Simulation summary

Q: What does hybrid DFT (HSE06) give for HfSSe [P3m1]?
A: The calculated minimum direct band gap is 2.382 eV.

Experiment gives GaP (F-43m) a smallest direct gap of 2.89 eV (zincblende, 0 K).
Task: estimate the HSE06@PBE result for zinc-blende GaP [F4̄3m].
Answer: calculated minimum direct band gap 3.059 eV

Q: What does DFT-LDA give for Sn3HfF10 [Pmmm]?
A: The calculated minimum direct band gap is 2.331 eV.

Q: What does hybrid DFT (HSE06) give for ordered In₀.₅Ga₀.₅P₀.₂₅As₀.₅Sb₀.₂₅ [Pmm2] (+1.6% uniaxial strain along [001])?
A: The calculated minimum direct band gap is 0.563 eV.